Simulation summary

Crystal & Symmetry & System & Method & Result \\
\hline
TiMoReS6 & Cm & - & r2SCAN+D3(BJ) & mean spacing of the layers 6.048 Å \\
Ni$_{4}$Pt$_{3}$Co$_{3}$Fe$_{2}$ & P$\bar{1}$, No. 2 & - & EAM (force field) & volume 11.7 Å³ per atom \\
SrTe3 & P-421m & (100) surface, 11.6 Å film & PBEsol & calculated band gap 1.03 eV \\
AlGa$_{5}$Mg$_{6}$ & Immm, No. 71 & neutral gallium vacancy defect (site 1 of 3), 36 atoms/cell & r2SCAN & mean outward shift of the defect site's first shell of neighbours -0.048 Å; largest shift of a host atom 0.349 Å \\
CuAgLa$_{2}$ & - & thin film exposing the (110) face, thickness ≈ 8 Å, Li substituted for the outermost Ag & PBEsol & work function 3.10 eV \\
PdCa$_{2}$H$_{4}$ & I4/mmm, No. 139 & (100) face, 3.5 Å thick & PBEsol & calculated smallest direct gap 1.184 eV \\
AuV$_{4}$AsN$_{2}$ & P$\bar{6}$m2, No. 187 & - & optPBE-vdW & calculated band gap 0.00 eV \\
FeAgO$_{2}$ & - & thin film exposing the (001) face, film thickness ~10 Å, plane indexed on the ordered lattice & PBEsol & density of states within about 0.2 eV of the Fermi level 0.387 states/eV per atom; spin polarisation near the Fermi level -73.30 %; largest spin moment on one atom 2.449 μB \\
rock-salt CdO & - & sodium substituting for cadmium, 12.5% Na substitution & PBEsol & density of states within about 0.4 eV of the Fermi level 0.546 states/eV per atom \\
InBi & Pmmn & (010) surface, 16.9 Å film & HISS+SOC & calculated band gap 0.00 eV \\
RuV$_{7}$ & Im$\bar{3}$m, No. 229 & neutral antisite ruthenium on the vanadium sublattice (next to 2 Ru and 6 V), Ru-rich limit, 32-atom supercell & r2SCAN & formation energy -1.07 eV \\
Sn$_{2}$ScLa$_{9}$ & P4/mmm, No. 123 & aluminum substituting for tin, 1 in every 4 substituted & HISS & density of states within about 0.4 eV of the Fermi level 1.046 states/eV per atom \\
IrCs$_{2}$FCl$_{5}$ & I4mm, No. 107 & neutral chlorine vacancy defect (site 1 of 2), 36 atoms/cell & vdW-DF-cx & density of states within about 0.4 eV of the Fermi level 0.698 states/eV per atom; spin polarisation near the Fermi level -25.68 %; net spin moment of the cell 2.974 μB; largest spin moment on one atom 0.549 μB \\
C40 TaSi2 & P6422 & Li substituting for Si, 16.7% Li & AM05 & density of states within about 0.4 eV of the Fermi level 0.502 states/eV per atom \\
Ba4PBiO & I4mm & neutral Bi-on-P antisite, 35-atom cell & DD-RSH-CAM & calculated widest gap near the Fermi level 1.249 eV; calculated gap between filled and empty levels 1.249 eV \\
La$_{6}$LuYO$_{2}$ & Pmma, No. 51 & - & r2SCAN & density of states within about 0.4 eV of the Fermi level 0.899 states/eV per atom \\